{"formula": "ordered Ba0.5Sr0.5Zr0.5Ti0.5O3", "sg": "#216", "xc": "PBEsol+U", "θD^el [K]": 587.1}
{"formula": "L10 PdPt", "xc": "EAM (force field)", "θD^el [K]": 266.4}
{"formula": "ordered NiPt3Ge0.5Si1.5", "sg": "#6", "xc": "PET-OMat-S (machine-learned potential)", "θD^el [K]": 210.0}
{"formula": "ordered KI0.5Br0.25Cl0.25", "sg": "#139", "xc": "PET-OMat-S (machine-learned potential)", "θD^el [K]": 143.3}
{"formula": "NaLiHfWO6", "sg": "#146", "xc": "PET-OMat-S (machine-learned potential)", "θD^el [K]": 487.6}
{"formula": "ordered Mg0.75Zn0.25O", "sg": "#221", "xc": "rigid-ion Morse (force field)", "θD^el [K]": 753.9}
{"formula": "Sr2SbVO6", "sg": "#6", "xc": "PET-OMat-S (machine-learned potential)", "θD^el [K]": 350.1}
{"formula": "ZrSiN2O", "sg": "#9", "xc": "MACE-MPA-0+D3(BJ) (machine-learned potential)", "θD^el [K]": 439.3}
{"formula": "ordered Na0.5Li0.5Ta0.75Nb0.25O3", "sg": "#146", "xc": "LDA", "θD^el [K]": 515.4}
{"formula": "LiBaPdH3", "sg": "#194", "xc": "PBEsol", "θD^el [K]": 273.9}
{"formula": "ordered Ga0.5ScAl0.5BN3", "sg": "#8", "xc": "PET-OMAD-S (machine-learned potential)", "θD^el [K]": 665.9}
{"formula": "scandium orthoaluminate", "sg": "#74", "xc": "SevenNet-l3i5 (machine-learned potential)", "θD^el [K]": 691.2}
{"formula": "CaMg3H8", "sg": "#71", "xc": "PBEsol", "θD^el [K]": 555.3}
{"formula": "ScLaBiFeO6", "sg": "R3", "xc": "r²SCAN", "remark": "not the ground state", "θD^el [K]": 426.4}
{"formula": "TaNbSi", "sg": "#156", "xc": "PBE", "θD^el [K]": 257.8}
{"formula": "ordered Si0.5Sn0.25Ge0.25", "sg": "#115", "xc": "PBE", "θD^el [K]": 365.3}
{"formula": "ordered CaSe0.5S0.5", "sg": "#123", "xc": "r²SCAN", "θD^el [K]": 387.7}
{"formula": "TiSiN2O", "sg": "#8", "xc": "SevenNet-0 (machine-learned potential)", "θD^el [K]": 619.6}
{"formula": "ordered LiTa0.5Nb0.5O3", "sg": "#146", "xc": "PBE", "θD^el [K]": 506.1}
{"formula": "Pd2IrNiSi8", "sg": "#10", "xc": "PET-OMat-S (machine-learned potential)", "remark": "doubtful: it relaxed to a cell whose proportions differ from the given one's by over 8%", "θD^el [K]": 291.1}
{"formula": "Cs2Rb2WSeO6", "sg": "#143", "xc": "PET-OMat-S+D3(BJ) (machine-learned potential)", "θD^el [K]": 141.0}
{"formula": "CoIr2Ni5Si8", "sg": "Pm", "xc": "MACE-MPA-0 (machine-learned potential)", "θD^el [K]": 433.8}
{"formula": "ScInAlGaO6", "sg": "#146", "xc": "MACE-MPA-0 (machine-learned potential)", "θD^el [K]": 587.7}
{"formula": "MgZn3O4", "sg": "Pm-3m", "xc": "MACE-MPA-0 (machine-learned potential)", "θD^el [K]": 555.0}